Calculated properties

dimerized Si(100) slab (2×1 reconstruction, one terminal H per dimer atom), band of the Ru-C stretch of CH bonded to two C and Ru (mixed with the motion of the slab's own bonds; Ru-Si stretch of Si bonded to Ru and four Si; the lower in wavenumber of 2 such; one mode per cell) at the reacting site after the step Si-H* + RuCp2 → Si-Ru(C5H5)* + CpH, 1.2 nm² cell / rev-vdW-DF2 (remark: not checked against measurements; the product may have lower forms; less sure, as it couples to atoms that were held) / IR intensity per cell with the field normal to the surface: 0.9 km/mol
α-cristobalite SiO2(101) slab bearing 4.9 single silanols (≡Si-OH) per square nanometer of surface, band of the bend of OH bonded to Si (mixed with the motion of the slab's own bonds; Si-O stretch of OH bonded to Si; the higher in wavenumber of 2 such; 3 modes per cell) at the reacting site before the step O-H* + HfBr4 → O-HfBr3* + HBr, 1.6 nm² cell / GGA-PBEsol (remark: not checked against measurements) / IR intensity per cell with the field normal to the surface: 27 km/mol